{"formula": "Pd2CuGa6", "sg": "P-3m1", "case": "(01-11) surface", "xc": "the study of adsorption in BEEF-vdW (on RPBE's structures)", "spread of the adsorption energy of OH over BEEF-vdW's ensemble [eV]": 0.13, "spread of the adsorption energy of OOH over BEEF-vdW's ensemble [eV]": 0.25, "spread of the adsorption energy of OH less that of OOH over BEEF-vdW's ensemble [eV]": 0.17}
{"formula": "Pd₆CuGa₂", "sg": "P4₂/mnm", "case": "(301) slab", "xc": "the study of adsorption in BEEF-vdW (on RPBE's structures)", "spread of the adsorption energy of OH over BEEF-vdW's ensemble [eV]": 0.20, "spread of the adsorption energy of OOH over BEEF-vdW's ensemble [eV]": 0.31, "spread of the adsorption energy of OH less that of OOH over BEEF-vdW's ensemble [eV]": 0.17}
{"formula": "SrCu₃Ga₂", "sg": "Cmcm", "case": "(110) slab", "xc": "the study of adsorption in BEEF-vdW (on RPBE's structures)", "spread of the adsorption energy of OH over BEEF-vdW's ensemble [eV]": 0.30, "spread of the adsorption energy of Cl over BEEF-vdW's ensemble [eV]": 0.23, "spread of the adsorption energy of Cl less that of OH over BEEF-vdW's ensemble [eV]": 0.11}
{"formula": "NiCu₃", "sg": "Pm3̄m", "case": "(111) slab", "xc": "the study of adsorption in BEEF-vdW (on RPBE's structures)", "spread of the adsorption energy of OH over BEEF-vdW's ensemble [eV]": 0.20, "spread of the adsorption energy of Cl over BEEF-vdW's ensemble [eV]": 0.12, "spread of the adsorption energy of Cl less that of OH over BEEF-vdW's ensemble [eV]": 0.16}
{"formula": "TiNi2Cu", "sg": "Pmmn", "case": "(001) surface", "xc": "the study of adsorption in BEEF-vdW (on RPBE's structures)", "spread of the adsorption energy of OH over BEEF-vdW's ensemble [eV]": 0.20, "spread of the adsorption energy of Cl over BEEF-vdW's ensemble [eV]": 0.12, "spread of the adsorption energy of Cl less that of OH over BEEF-vdW's ensemble [eV]": 0.15}
{"formula": "ThCu₂Ge₂", "sg": "I4/mmm", "case": "(103) slab", "xc": "the study of adsorption in BEEF-vdW (on RPBE's structures)", "spread of the adsorption energy of OH over BEEF-vdW's ensemble [eV]": 0.25, "spread of the adsorption energy of Cl over BEEF-vdW's ensemble [eV]": 0.20, "spread of the adsorption energy of Cl less that of OH over BEEF-vdW's ensemble [eV]": 0.07}
{"formula": "Sc₂Cu₅Ga₃", "sg": "Cmc2₁", "case": "(001) slab", "xc": "the study of adsorption in BEEF-vdW (on RPBE's structures)", "spread of the adsorption energy of OH over BEEF-vdW's ensemble [eV]": 0.31, "spread of the adsorption energy of Cl over BEEF-vdW's ensemble [eV]": 0.16, "spread of the adsorption energy of Cl less that of OH over BEEF-vdW's ensemble [eV]": 0.27}